First-principles data

With DFT-r2SCAN, we obtain for an O atom (neighbours Ga at 1.86 Å (which has 4 O), Ga at 1.92 Å (5 O), In at 2.09 Å (4 O); 2.96 Å from the defect) at an O vacancy holding one H (charge +1; as H on metal; the missing O was bonded to 2 In and 2 Zn; nearest metals Zn at 1.7 Å, In at 2.3 Å, Zn at 2.4 Å, In at 2.8 Å and Zn at 4.3 Å) in amorphous InGaZnO4 of low density (5.24 g/cm³) (remark: such values missed their lab check; a learned potential made the glass; includes a lasting rearrangement of the glass) an electric quadrupole coupling constant C_Q of the O-17 nucleus of 4.80 MHz and a η_Q of 0.61.